| Compound | System | Theory | Remark | Quadrupole coupling C_Q of ¹⁷O [MHz] | Field-gradient asymmetry η |
|---|---|---|---|---|---|
| a-InGaZnO$_4$ cooled at a rate of 3 × 10¹² K/s | O atom (bonded to 1 In, 1 Ga and 2 Zn; to 1 In, 1 Ga and 1 Zn without the defect; 2.81 Å from the defect) at interstitial H (charge -1; as a hydroxyl; nearest metals Ga at 2.4 Å, Zn at 2.6 Å, Ga at 2.6 Å, In at 2.7 Å and In at 2.9 Å) | DFT-r2SCAN | such values missed their lab check; a learned potential made the glass; metals trap two of the electrons, and in HSE06 such forms are almost never as stable as charge +1; includes a lasting rearrangement of the glass | 6.06 | 0.27 |